DFT results

When a 2D form of SnHfSeS₃ is calculated with DFT (PBEsol), the lattice constant a is 7.253 Å, the lattice constant b is 12.80 Å, the mean distance to the nearest neighbour is 2.564 Å, the height between the outermost atoms is 3.293 Å, the shortest distance from Se to its first shell of neighbours is 2.659 Å and the longest distance from Se to its first shell of neighbours is 2.720 Å. We ran PBE+D3(BJ) on BiSb₃Te₆ [Cm, no. 8] and found that its lattice constant a is 15.25 Å, its lattice constant b is 4.258 Å, its lattice constant c is 9.673 Å, its density is 7.107 g/cm³, its mean distance to the nearest neighbour is 2.915 Å and its β of the conventional cell is 94.38 °. When a 2D form of WS₂ (+0.75% uniaxial strain in its plane, at right angles to a shortest lattice vector) is calculated with DFT (PBE), the lattice constant a is 3.196 Å, the lattice constant b is 5.766 Å, the mean distance to the nearest neighbour is 2.427 Å, the height between the outermost atoms is 3.487 Å, the shortest distance from W to its first shell of neighbours is 2.403 Å and the longest distance from W to its first shell of neighbours is 2.785 Å. When Sn₂CoAu₅ [Pmm2, no. 25] (at 2.5 GPa) is calculated with DFT (PBE), the lattice constant a is 4.496 Å, the lattice constant b is 5.938 Å, the lattice constant c is 5.513 Å, the density is 14.46 g/cm³, the mean distance to the nearest neighbour is 2.816 Å and the mean distance from the Au site to its 12 nearest neighbours is 2.977 Å.